First-principles data

formula, space group, functional, result
BaSrZn₂Bi₄, I4mm, r²SCAN+rVV10, ⟨q_Bader⟩(Ba) 1.24 e; ⟨q_Bader⟩(Sr) 1.38 e; ⟨q_Bader⟩(Zn) 0.20 e; ⟨q_Bader⟩(Bi) -0.75 e
NaNiCo₃O₈, C2/m, r²SCAN+U, ⟨q_Bader⟩(Na) 0.91 e; ⟨q_Bader⟩(Ni) 1.53 e; ⟨q_Bader⟩(Co) 1.63 e; ⟨q_Bader⟩(O) -0.91 e
Mo₃NiPtN, P2₁3, r²SCAN, ⟨q_Bader⟩(Mo) 0.96 e; ⟨q_Bader⟩(Ni) -0.19 e; ⟨q_Bader⟩(Pt) -1.18 e; ⟨q_Bader⟩(N) -1.50 e
Sr₃Au₂In₄, C2/m, r²SCAN, ⟨q_Bader⟩(Sr) 1.38 e; ⟨q_Bader⟩(Au) -1.24 e; ⟨q_Bader⟩(In) -0.41 e
Pd5Cu2Bi, I4/mmm, r²SCAN, ⟨q_Bader⟩(Pd) -0.23 e; ⟨q_Bader⟩(Cu) 0.25 e; ⟨q_Bader⟩(Bi) 0.67 e
FrTiVF₆, Imma, r²SCAN+U, ⟨q_Bader⟩(Fr) 0.96 e; ⟨q_Bader⟩(Ti) 2.19 e; ⟨q_Bader⟩(V) 1.65 e; ⟨q_Bader⟩(F) -0.80 e
Sc₂Cu₂Bi, P4/mbm, r²SCAN, ⟨q_Bader⟩(Sc) 1.52 e; ⟨q_Bader⟩(Cu) -1.07 e; ⟨q_Bader⟩(Bi) -0.90 e
RbTlAgCl₆, C2, r²SCAN+rVV10, ⟨q_Bader⟩(Rb) 0.89 e; ⟨q_Bader⟩(Tl) 1.40 e; ⟨q_Bader⟩(Ag) 0.86 e; ⟨q_Bader⟩(Cl) -0.53 e
Ag2Au2Zn5, C2/m, r²SCAN, ⟨q_Bader⟩(Ag) -0.02 e; ⟨q_Bader⟩(Au) -0.61 e; ⟨q_Bader⟩(Zn) 0.25 e
CsSO₃F, P2₁/c, r²SCAN, ⟨q_Bader⟩(Cs) 0.94 e; ⟨q_Bader⟩(S) 4.02 e; ⟨q_Bader⟩(O) -1.41 e; ⟨q_Bader⟩(F) -0.73 e
LaIrSb, Pnma, r²SCAN, ⟨q_Bader⟩(La) 1.51 e; ⟨q_Bader⟩(Ir) -1.37 e; ⟨q_Bader⟩(Sb) -0.14 e
BeTe, F-43m, r²SCAN, ⟨q_Bader⟩(Be) 1.55 e; ⟨q_Bader⟩(Te) -1.55 e
Mo2P, P21/m, r²SCAN, ⟨q_Bader⟩(Mo) 0.52 e; ⟨q_Bader⟩(P) -1.03 e
IrPd3Ga4, R3, r²SCAN, ⟨q_Bader⟩(Ir) -0.99 e; ⟨q_Bader⟩(Pd) -0.50 e; ⟨q_Bader⟩(Ga) 0.62 e
Sc₂Mg₃Zn₂, Cmmm, r²SCAN, ⟨q_Bader⟩(Sc) 1.31 e; ⟨q_Bader⟩(Mg) 0.15 e; ⟨q_Bader⟩(Zn) -1.54 e
GeH4, P212121, r²SCAN+rVV10, ⟨q_Bader⟩(Ge) 1.31 e; ⟨q_Bader⟩(H) -0.33 e